crystal & space group & case & theory & remark & mean electron effective mass [m_e] & measured \\
\hline
ordered In0.5Al0.5N & R3m, #160 & - & DFT (PBEsol) & - & 0.13 & - \\
zincblende CdS & - & -1.2% (001) biaxial strain & DFT (PBEsol) & - & 0.11 & unstrained CdS (hexagonal, P63mc): electron mass 0.21 m_e \\
Al3P2Sb & I-4m2, #119 & - & PBE+D3 & doubtful & 0.34 & - \\
AlIn2As3 & Imm2, #44 & using the In2AlP3 cell parameters & DFT (PBEsol) & - & 0.07 & - \\
B2NP & P3m1 & - & GFN1-xTB (tight binding) & - & 0.74 & - \\
zincblende BP & - & +1.5% (110) biaxial strain & DFT (r2SCAN) & - & 0.31 & unstrained BP (zincblende, F-43m): electron mass 0.67 m_e (300 K) \\
rock-salt CaTe & Fm-3m & - & DFT (PBE) & - & 0.34 & - \\
tetragonal MoSrO4 & - & - & DFT (LDA) & - & 2.38 & - \\